DFT results

Crystal & Space group & Theory & Enthalpy of formation [eV atom⁻¹] \\
\hline
Zr₂Se₃ & Fddd & r²SCAN+rVV10 & -1.59 \\